First-principles data

Within a mean-field microkinetic model on optB88-vdW//rev-vdW-DF2 (worse than guessing on published processes), Rh-on-Rh(111) thermal ALD (CpRh(cod) → O$_{3}$ → H$_{2}$) (doses: 10 Pa for 2 s then 100 Pa for 10 s then 100 Pa for 10 s, with 5 s purges, cod: 1,5-cyclooctadiene) (remark: this model missed its lab check; the model has no sink for the precursor's carbon, so any that stays limits growth; self-limited growth) is found to have a net Rh growth per cycle (200 °C) of 1.1 atoms/nm², a net Rh growth per cycle (300 °C) of 1.4 atoms/nm² and a net Rh growth per cycle (400 °C) of 1.4 atoms/nm².